Computed values

| Formula | Case | Functional | Remark | Quadrupole coupling constant C_Q of ¹¹⁵In [MHz] |
|---|---|---|---|---|
| amorphous InGaZnO4 (cooled at 270 K/ps) | In atom (bonded to 5 O at 2.03 to 2.20 Å) (the higher in coupling of 2 such), defect-free, quenched sample 3 | r2SCAN with semicore states | such values missed their lab check, which had only other elements; a learned potential made the glass | 237 |